Simulation summary

Q: What does DFT-LDA give for Ga2YLaO6 (space group I-42m)?
A: The hole conductivity effective mass (directional harmonic mean) is 0.979 m0.

Q: What does DFT (PBEsol) give for ordered In0.5Ga0.5S (space group Pmn21)?
A: The hole conductivity effective mass (directional harmonic mean) is 0.449 m0, the Hill shear modulus is 25.25 GPa, the VRH-averaged elastic modulus E is 61.21 GPa, the highest Γ-point phonon frequency of the simulation cell is 356.7 1/cm, the ΔE_mix vs. Pnnm InS and Pnnm GaS is 9.002 meV/atom and the Hill-averaged Poisson ratio is 0.212.

Task: estimate the r2SCAN+D4 result for BiSbAsPO8 (space group Pm).
Answer: hole conductivity effective mass (directional harmonic mean) 0.928 m0

Task: estimate the DFT (PBE) result for Mg2GeSiO6 (space group R3).
Answer: hole conductivity effective mass (directional harmonic mean) 2.295 m0

Task: estimate the AM05 result for a nanosheet of Ga2InAl5Se8 (remark: doubtful).
Answer: hole conductivity effective mass (directional harmonic mean) 3.697 m0

Task: estimate the DFT (PBE) result for BiSb3PO4Cl (space group Cm).
Answer: hole conductivity effective mass (directional harmonic mean) 0.788 m0

Task: estimate the GLLB-SC result for a nanosheet of ordered W0.5Mo0.5Se2 (space group Pmma) (2 monolayers).
Answer: hole conductivity effective mass (directional harmonic mean) 1.268 m0

Q: What does DFT (PBE) give for Al5PAs3Sb (space group R3m)?
A: The hole conductivity effective mass (directional harmonic mean) is 0.274 m0, the Hill shear modulus is 38.06 GPa, the VRH-averaged elastic modulus E is 95.51 GPa, the elastic modulus C11 is 121.7 GPa and the elastic modulus C12 is 38.96 GPa.

Q: What does DFT-LDA give for Zr2CaBaO6 (space group Fm-3m) (remark: doubtful)?
A: The hole conductivity effective mass (directional harmonic mean) is 1.319 m0.

Q: What does LDA+SOC give for ordered MoSe0.5Te1.5 (space group Pmm2) (remark: doubtful)?
A: The hole conductivity effective mass (directional harmonic mean) is 0.841 m0.

Q: What does WC give for Cd4MgSe3Te2 (space group R3m)?
A: The hole conductivity effective mass (directional harmonic mean) is 0.205 m0.

Task: estimate the vdW-DF-cx result for Zn4CdMgO6 (space group Cm).
Answer: hole conductivity effective mass (directional harmonic mean) 0.517 m0